Calculated properties

DD-r2SCAN predicts that a Cl atom occupying a C lattice site (Cl_C) in 4H-SiC (ground-state configuration in each charge state) (remark: not checked against measurements) has a lowest principal value of the elastic dipole (positive if it expands the crystal) (charge +3, Fermi level at the valence band top) of 4.7 eV, a middle principal value of the elastic dipole (positive if it expands the crystal) (charge +3, Fermi level at the valence band top) of 19.7 eV and a highest principal value of the elastic dipole (positive if it expands the crystal) (charge +3, Fermi level at the valence band top) of 19.7 eV.
ωB97X-D3(BJ) predicts that gaseous GaH2Me⁻ (doublet, anion of: dihydrido(methyl)gallium) has a Hirshfeld charge on the Ga atom of -0.19 e, a Hirshfeld charge on each lone H on the central Ga of -0.23 e, a Hirshfeld charge on the methyl ligand of -0.36 e, a Hirshfeld spin population on the Ga atom of 0.81, a Hirshfeld spin population on each lone H on the central Ga of 0.05 and a Hirshfeld spin population on the methyl ligand of 0.09.
HSE06 on r2SCAN geometries predicts that an In atom (bonded to 5 O; 3.66 Å from the defect) at interstitial H (charge +1; as a hydroxyl; nearest metals Zn at 2.3 Å, Ga at 2.4 Å, Zn at 2.4 Å, In at 2.6 Å and Zn at 2.7 Å) in a-InGaZnO₄ (cooling rate 3 K/ps) (remark: such values missed their lab check, which had only other elements; a learned potential made the glass) has a quadrupole coupling C_Q of ¹¹⁵In of 321 MHz.
r2SCAN+rVV10 gives the etch step (*Ge)2(*SiH)GeH + CF3(g) → (*Ge)2(*SiH)Ge• + CHF3(g) (CF3• taking H) on Si0.5Ge0.5(100)-(2×1), with one H on each dimer atom (1.22 nm² cell) (remark: not checked against measurements; one random arrangement of the alloy) an adsorption energy before reaction (negative if bound) of -0.19 eV, a reaction energy (from the separated reactants to the separated products) of -1.45 eV, a reaction energy (from the separated reactants to the adsorbed products, before desorption) of -1.62 eV and a desorption energy of the gaseous product of 0.18 eV.
r2SCAN+rVV10 gives the band of the O-H stretch of hydrogen-bonded OH bonded to two Ga (the 4th highest in wavenumber of 4 such; 2 modes per cell) on hydroxylated β-Ga2O3(010), with 5.8 terminal OH and 5.8 bridging OH per nm² (1.4 nm² cell) a mean length of the stretching bonds of 1.008 Å and a hydrogen-bond length from H to O of 1.65 Å.
RPBE//r2SCAN+rVV10 gives the reaction AlCl* + F* + SiCl4(g) → AlCl2* + SiFCl3(g) at a top Al atom (originally bonded to 5 F) on alpha-AlF₃(11-20) (surface unit cell of 1.39 nm²) (remark: not checked against measurements; a state may be metastable) a reaction energy of the ligand's uptake of 0.53 eV.
rev-vdW-DF2 gives the reaction Al(CH3)3* → Al(CH3)2* + CH3* on Al/Ni-terminated NiAl(110) precovered with 1.8 (Cp) per nm² (1.64 nm² surface supercell) (remark: this method missed its lab check on clean surfaces' barriers) an activation barrier from the adsorbed reactant of 0.23 eV and an energy of the transition state relative to the gas-phase reactant of -0.66 eV.
r²SCAN gives a complex of a C atom occupying a Si lattice site and a vacancy on the N sublattice (C_Si–V_N) in beta-Si₃N₄ (ground-state configuration in each charge state) (remark: not checked against measurements) a lowest principal value of the elastic dipole (positive if it expands the crystal) (charge +3, Fermi level at the valence band top) of -20.6 eV, a middle principal value of the elastic dipole (positive if it expands the crystal) (charge +3, Fermi level at the valence band top) of -0.6 eV and a highest principal value of the elastic dipole (positive if it expands the crystal) (charge +3, Fermi level at the valence band top) of 10.9 eV.
r2SCAN+rVV10 predicts that monolayer puckered GeSe (free-standing) containing Ge_Se (remark: the same atoms are lower as another defect; such values missed their lab check) has a transition level above valence band (+1/0) of -0.17 eV, a transition level below conduction band (+1/0) of 1.78 eV, a transition level relative to the vacuum level (+1/0) of -5.16 eV, a transition level above valence band (0/-1) of 1.04 eV, a transition level below conduction band (0/-1) of 0.56 eV and a transition level relative to the vacuum level (0/-1) of -3.94 eV.
LC-ωPBE-D3(BJ)/SMD//B3LYP-D4 with no outer waters predicts that the aqueous conversion of [Sc(HPO4)(H2O)5]⁺ (pentagonal bipyramidal, singlet, ligand bound by 2 phosphoryl O, protonated at phosphoryl O) to [Sc(HPO4)(H2O)6]⁺ (capped trigonal prismatic, singlet, ligand bound by 1 phosphoryl O, protonated at phosphoryl O) (balanced by liquid water; ligand, in any protonation state: phosphate) (remark: not checked against measurements) has a standard Gibbs energy change at 25 °C of 13.0 kJ/mol.
r²SCAN gives P42/nmc-phase HfO₂ whose cation sites are 6.25% Gd and whose O sites are 1.56% vacant, the vacancies compensating the dopant (εxx = εyy = +1% referred to the polar phase's (001) plane, this phase's own lowest-energy orientation, one SQS realization, Hf₃₀Gd₂O₆₃) (remark: not checked against measurements; the tetragonal cell is distorted, and is tetragonal only on average; 4f levels left out) a calculated band gap (counting any defect levels) of 4.81 eV.
HSE06 ΔSCF on r2SCAN geometries gives a vacancy on the P sublattice (V_P) in zinc-blende InP (charge +3, atom: P with 4 In at 2.49 to 2.61 Å, 4.2 Å from the defect) (remark: such values missed their lab check, which had only other elements; one k-point can split like atoms by about 0.3 eV) a core-level P 2p binding-energy shift (relative to the perfect crystal) of 0.84 eV.
r2SCAN with HSE06 band edges predicts that interstitial Pd in anatase TiO2 (I41/amd) (remark: a lower state may be missing; an unsure finite-size correction) has a zero phonon line (electron capture at charge +4) of 1.93 eV, a relaxation energy (electron capture at charge +4) of 1.12 eV, a mean phonon energy (electron capture at charge +4) of 57 meV, a classical barrier to nonradiative capture (electron capture at charge +4) of 0.15 eV and an emission width at 300 K (electron capture at charge +4) of 0.66 eV.
DD-r2SCAN gives a N interstitial (Nᵢ) in wurtzite ZnO (total magnetic moment 0 μB for q = +3 and 1 μB for q = +2) (remark: the same atoms are lower as another defect; one charge is never the lowest (negative U); such barriers missed their lab check, and real ones can be far lower) a Marcus capture barrier (electron capture at charge +3) of 0.10 eV, a classical capture barrier from the configuration-coordinate curves (hole capture at charge +2) of 0.05 eV and a Marcus capture barrier (hole capture at charge +2) of 0.05 eV.
r²SCAN predicts that amorphous In_1Ga_1Zn_2O_x (remark: a learned potential made the glass) has a share of In atoms with coordination number 4 of 6 %, a share of In atoms with coordination number 5 of 47 %, a share of In atoms with coordination number 6 of 47 % and a share of In atoms with coordination number 7 of 1 %.
LC-ωPBE-D3(BJ)/SMD//B3LYP-D4 predicts that the breaking of the Si-N bond in a cluster model of SiCN, Si(OH)₃-N(CH₃)₂, on reaction with H₃PO₄ in the aqueous phase (3 extra explicit H2O, [etchant] = 1 M, associative pathway) (remark: this method missed its lab check; the change with temperature is unreliable; ωB97M-V's Si-N barriers are far below those from measured etch rates) has a log10 of the Eyring rate per bond in s⁻¹ (80 °C, 1 mol/L of etchant) of 8.0 and a log10 of the Eyring rate per bond in s⁻¹ (160 °C, 1 mol/L of etchant) of 9.0.